First-principles data

Compound, Case, Functional, Remark, "Ionisation energy (from the bulk band edge, mean of both faces) [eV]"
"slab model of the monoclinic Hf0.5Zr0.5O2 (111) surface (P21/c, free-standing, 5 cation layers)", "ordered in alternate Hf and Zr planes, 2×1 simulation cell, zero adsorbate coverage", r2SCAN+rVV10, the same calculation in HSE06 missed its lab check; the k-mesh can miss a band edge, 7.28
"slab model of the tetragonal ZrO2 (100) surface (P42/nmc, free-standing, 8 cation layers)", "indices referred to a 3.6 × 3.6 × 5.2 Å cell, 1 × (2 N substituting for 3 O) per 37 Å² surface cell on each side", HSE06 on r2SCAN+rVV10 geometries, this method missed its lab check; it may have no barrier to the lower form; only metastable; the k-mesh can miss a band edge, 7.04